Task: estimate the r²SCAN result for CaNiGeSi$_{2}$ (I4mm).
Answer: imaginary part of the dielectric constant due to interband transitions at 0.5 eV 77, imaginary part of the dielectric constant due to interband transitions at 0.75 eV 46, imaginary part of the dielectric constant due to interband transitions at 1 eV 37, imaginary part of the dielectric constant due to interband transitions at 1.25 eV 25, imaginary part of the dielectric constant due to interband transitions at 1.5 eV 17 and imaginary part of the dielectric constant due to interband transitions at 2 eV 19